crystal & space group & case & theory & remark & energy relative to the most stable step site [eV] \\
\hline
Pt & Fm$\bar{3}$m, No. 225 & adsorbed atomic H on the (111) surface, unreconstructed vicinal (332), close-packed B-type steps (triangular microfacet), terrace width 12.8 Å, one H per 8.3 Å of step length, H at a step site bound to 2 step-edge and 1 step-foot Pt & PBEsol & not checked against measurements; on a coarse k-mesh; may be a saddle & 0.10 \\